Formula	Symmetry	System	Method	Remark	Result
4H-SiC	P63mc	interstitial C next to interstitial O, 4H polytype, charge -2, on the C site with 4 Si at 1.88 to 1.90 Å, atom: C with 1 O at 1.44 Å, 1 C at 1.47 Å and 2 Si at 1.74 to 1.88 Å, part of the defect	r2SCAN	-	Bader charge of C (ground state) -0.89 e
(101)-oriented α-cristobalite SiO2 with a single-silanol surface concentration of 4.9 × 10¹⁴ cm⁻²	-	C atom (in C10H10O3Sc; bonded to H and 2 C; C-C 1.35 to 1.47 Å) of the adsorbed product of the step O-Sc(C5H5)2* + O3 → O-Sc(C5H5)(C5H5O3)* (earlier: ScCp3 binds at O-H and loses Cp as CpH), adsorbed at an areal density of 0.61/nm²	r2SCAN on r2SCAN+rVV10 geometries	the product may have lower forms	Bader charge of C (ground state) -0.15 e; Bader charge of C (with the core hole, counting its charge) -1.20 e; adsorbate's gain of Bader electrons with the core hole (which overstates the charge transfer) 0.10
hydroxyl-covered (0001) face of alpha-Al2O3 bearing 15.3 bridged OH groups per square nanometre	-	C atom (in C4H10AlO4; bonded to 2 O and 2 C) of the adsorbed product of the step O-AlMe(OiPr)* + O3 → O-AlMe(OCMe2-OOOH)* (earlier: AlMe2(OiPr) monomer binds at O-H and loses Me as CH4), adsorbed at an areal density of 0.73/nm²	r2SCAN on r2SCAN+rVV10 geometries	the product may have lower forms	Bader charge of C (ground state) 1.06 e; Bader charge of C (with the core hole, counting its charge) -0.06 e; adsorbate's gain of Bader electrons with the core hole (which overstates the charge transfer) 0.09
hydroxylated monoclinic HfO2(-111), with 2.3 terminal OH and 2.3 bridging OH per nm²	-	C atom (in C16H41HfN4; bonded to 3 H and C; one of 8 alike) of reacted Hf(NEt2)4 (turned into C16H41HfN4 (with H from the slab, on O)), coverage 0.57 per nm²	r2SCAN on r2SCAN+rVV10 geometries	other products may be lower	Bader charge of C (ground state) 0.03 e; Bader charge of C (with the core hole, counting its charge) -1.13 e; adsorbate's gain of Bader electrons with the core hole (which overstates the charge transfer) 0.09; range of the initial-state C 1s shifts over the like atoms (highest less lowest) 0.73 eV